First-principles data

crystal, symmetry, case, functional, remark, result
adatom of hafnium on the D022-ordered Al3Hf(101) surface terminated by aluminum, -, "bulk-truncated surface, most stable termination", PBEsol + transition-state theory with r2SCAN vibrations, the same calculation in r2SCAN missed its lab check on pure metals' adatoms; its lowest form is Hf on Al's site plus Al adatom, "log10 of the defect's own diffusion coefficient in cm²/s at 300 °C (along [010]) -11.7; log10 of the surface mass-transport diffusivity δD in cm³/s at 100 °C (along [010], stoichiometric crystal) -43.6; log10 of the surface mass-transport diffusivity δD in cm³/s at 300 °C (along [010], stoichiometric crystal) -32.2; log10 of the surface mass-transport diffusivity δD in cm³/s at 400 °C (along [010], stoichiometric crystal) -29.0"
orthorhombic HfSi, "Pnma, #62", Si_Hf-V_Hf pair, PBEsol + transition-state theory with r2SCAN vibrations, the same calculation in r2SCAN missed its lab check on diffusion in compounds; a lower path may exist, log10 of the defect's own diffusion coefficient in cm²/s at 300 °C (along a) -34.8
tetragonal Al3Zr, "I4/mmm, #139", "Al_Zr-V_Zr pair, ZrAl3 prototype, tI16", RPBE + transition-state theory with r2SCAN vibrations, the same calculation in r2SCAN missed its lab check on diffusion in compounds; a lower path may exist, log10 of the defect's own diffusion coefficient in cm²/s at 300 °C (in the basal plane) -28.5
Ni2Al3, P-3m1, interstitial Ni, PBEsol + transition-state theory with r2SCAN vibrations, the same calculation in r2SCAN missed its lab check on diffusion in compounds, log10 of the defect's own diffusion coefficient in cm²/s at 300 °C (in the basal plane) -22.7
cubic Zr3Al, "Pm-3m, #221", V_ZrV_Al, PBEsol + transition-state theory with r2SCAN vibrations, the same calculation in r2SCAN missed its lab check on diffusion in compounds; a lower path may exist, log10 of the defect's own diffusion coefficient in cm²/s at 300 °C -16.8
orthorhombic NiSi, "Pnma, #62", V_NiV_Si, r2SCAN + transition-state theory with r2SCAN vibrations, this method missed its lab check on diffusion in compounds, log10 of the defect's own diffusion coefficient in cm²/s at 300 °C (along a) -10.8
the Si adatom on Hf/Si-terminated CuAl2-type Hf2Si(101), -, "ideal cut, lowest-energy termination", r2SCAN + transition-state theory with r2SCAN vibrations, this method missed its lab check on pure metals' adatoms; may include the magnetism of the slab's underside; this ideal face wouldn't be stable in equilibrium, log10 of the defect's own diffusion coefficient in cm²/s at 300 °C (across [-1-11]) -25.4
orthorhombic TiSi2, "Fddd, #70", "native titanium interstitial, a < b < c", PBEsol + transition-state theory with r2SCAN vibrations, the same calculation in r2SCAN missed its lab check on diffusion in compounds, log10 of the defect's own diffusion coefficient in cm²/s at 300 °C (along c) -10.0
LuSi, Cmcm, Si vacancy, PBEsol + transition-state theory with r2SCAN vibrations, the same calculation in r2SCAN missed its lab check on diffusion in compounds; a lower path may exist, log10 of the defect's own diffusion coefficient in cm²/s at 300 °C (along b) -37.4
Ru2Al3, I4/mmm, Al vacancy, RPBE + transition-state theory with r2SCAN vibrations, the same calculation in r2SCAN missed its lab check on diffusion in compounds; a lower path may exist; uses lower magnetic states in which it wasn't relaxed, log10 of the defect's own diffusion coefficient in cm²/s at 300 °C (along c) -17.4
iridium vacancy on the (331) face of fcc iridium, -, without surface reconstruction, r2SCAN + transition-state theory with r2SCAN vibrations, this method missed its lab check on pure metals' adatoms, log10 of the defect's own diffusion coefficient in cm²/s at 300 °C (along [-110]) -18.0; log10 of the surface mass-transport diffusivity δD in cm³/s at 100 °C (along [-110]) -45.0; log10 of the surface mass-transport diffusivity δD in cm³/s at 300 °C (along [-110]) -32.6; log10 of the surface mass-transport diffusivity δD in cm³/s at 400 °C (along [-110]) -29.2
Al vacancy in the terminating Al layer of C2/m CuAl(11-1), -, "β = 125° unit cell, top atoms displaced to the lowest-energy structure found in the original surface cell", r2SCAN + transition-state theory with r2SCAN vibrations, this method missed its lab check on pure metals' adatoms; this form of the face wouldn't be stable in equilibrium; the path runs obliquely to this direction, "log10 of the defect's own diffusion coefficient in cm²/s at 300 °C (along [1-10]) -10.2; log10 of the surface mass-transport diffusivity δD in cm³/s at 100 °C (along [1-10], stoichiometric crystal) -25.7; log10 of the surface mass-transport diffusivity δD in cm³/s at 300 °C (along [1-10], stoichiometric crystal) -20.6; log10 of the surface mass-transport diffusivity δD in cm³/s at 400 °C (along [1-10], stoichiometric crystal) -19.1"
tetragonal Zr2Si, "I4/mcm, #140", V_ZrV_Si, r2SCAN + transition-state theory with r2SCAN vibrations, this method missed its lab check on diffusion in compounds; its lowest form is 2 × Si vacancy plus Si on Zr's site; uses lower magnetic states in which it wasn't relaxed, log10 of the defect's own diffusion coefficient in cm²/s at 300 °C (along c) -10.7
orthorhombic ZrSi, "Cmcm, #63", missing silicon atom, r2SCAN + transition-state theory with r2SCAN vibrations, this method missed its lab check on diffusion in compounds; a lower path may exist, log10 of the defect's own diffusion coefficient in cm²/s at 300 °C (along b) -44.0
Cu adatom on Al/Cu-terminated θ-CuAl2(101), -, top atoms rearranged into the most stable geometry found in the bulk-terminated surface cell, r2SCAN + transition-state theory with r2SCAN vibrations, this method missed its lab check on pure metals' adatoms; its lowest form is Cu on Al's site plus Al adatom; a lower path may exist; this form of the face wouldn't be stable in equilibrium; the path runs obliquely to this direction, "log10 of the defect's own diffusion coefficient in cm²/s at 300 °C (across [-1-11]) -11.5; log10 of the surface mass-transport diffusivity δD in cm³/s at 100 °C (across [-1-11], stoichiometric crystal) -27.9; log10 of the surface mass-transport diffusivity δD in cm³/s at 300 °C (across [-1-11], stoichiometric crystal) -21.5; log10 of the surface mass-transport diffusivity δD in cm³/s at 400 °C (across [-1-11], stoichiometric crystal) -19.8"
cubic RuAl, "Pm-3m, #221", native aluminum interstitial, r2SCAN + transition-state theory with r2SCAN vibrations, this method missed its lab check on diffusion in compounds; its lowest form is Al on Ru's site plus Ru interstitial; a lower path may exist; uses lower magnetic states in which it wasn't relaxed, log10 of the defect's own diffusion coefficient in cm²/s at 300 °C -7.0
orthorhombic Ru2Si, "Pnma, #62", native silicon interstitial, r2SCAN + transition-state theory with r2SCAN vibrations, this method missed its lab check on diffusion in compounds; a lower path may exist, log10 of the defect's own diffusion coefficient in cm²/s at 300 °C (along c) -10.1
Pt2Si, I4/mmm, Pt on Si's site paired with one Si vacancy, RPBE + transition-state theory with r2SCAN vibrations, the same calculation in r2SCAN missed its lab check on diffusion in compounds; a lower path may exist, log10 of the defect's own diffusion coefficient in cm²/s at 300 °C (in the basal plane) -19.8
isolated Rh adatom on B20-type RhSi(111) with Si termination, -, "bulk-truncated surface, most stable termination", PBEsol + transition-state theory with r2SCAN vibrations, the same calculation in r2SCAN missed its lab check on pure metals' adatoms; this ideal face wouldn't be stable in equilibrium, log10 of the defect's own diffusion coefficient in cm²/s at 300 °C -20.8
Al adatom on Al-terminated D513 Cu2Al3(0001), -, top atoms rearranged into the most stable geometry found in the bulk-terminated surface cell, RPBE + transition-state theory with r2SCAN vibrations, the same calculation in r2SCAN missed its lab check on pure metals' adatoms; this form of the face wouldn't be stable in equilibrium, log10 of the defect's own diffusion coefficient in cm²/s at 300 °C -7.3
Mo vacancy on Al/Mo-terminated A15 Mo3Al(100), -, "bulk-truncated surface, most stable termination", RPBE + transition-state theory with r2SCAN vibrations, the same calculation in r2SCAN missed its lab check on pure metals' adatoms; a lower path may exist; this ideal face wouldn't be stable in equilibrium, "log10 of the defect's own diffusion coefficient in cm²/s at 300 °C (along the faster of two perpendicular surface axes) -13.4; log10 of the surface mass-transport diffusivity δD in cm³/s at 100 °C (along the faster of two perpendicular surface axes, stoichiometric crystal) -40.6; log10 of the surface mass-transport diffusivity δD in cm³/s at 300 °C (along the faster of two perpendicular surface axes, stoichiometric crystal) -29.5; log10 of the surface mass-transport diffusivity δD in cm³/s at 400 °C (along the faster of two perpendicular surface axes, stoichiometric crystal) -26.4"
Sc adatom on Al-terminated L12 Al3Sc(210), -, "bulk-truncated surface, most stable termination", PBEsol + transition-state theory with r2SCAN vibrations, the same calculation in r2SCAN missed its lab check on pure metals' adatoms; uses lower magnetic states in which it wasn't relaxed; this ideal face wouldn't be stable in equilibrium, log10 of the defect's own diffusion coefficient in cm²/s at 300 °C (along [001]) -9.0
Al vacancy on Al/Y-terminated D019 Al3Y(0001), -, without surface reconstruction, PBEsol + transition-state theory with r2SCAN vibrations, the same calculation in r2SCAN missed its lab check on pure metals' adatoms; this ideal face wouldn't be stable in equilibrium, log10 of the defect's own diffusion coefficient in cm²/s at 300 °C -9.0; log10 of the surface mass-transport diffusivity δD in cm³/s at 100 °C (stoichiometric crystal) -28.6; log10 of the surface mass-transport diffusivity δD in cm³/s at 300 °C (stoichiometric crystal) -21.8; log10 of the surface mass-transport diffusivity δD in cm³/s at 400 °C (stoichiometric crystal) -20.0
Ni adatom on Ni/Si-terminated fluorite NiSi2(331), -, "bulk-truncated surface, most stable termination", PBEsol + transition-state theory with r2SCAN vibrations, the same calculation in r2SCAN missed its lab check on pure metals' adatoms; a lower path may exist; this ideal face wouldn't be stable in equilibrium, log10 of the defect's own diffusion coefficient in cm²/s at 300 °C (across [-110]) -22.1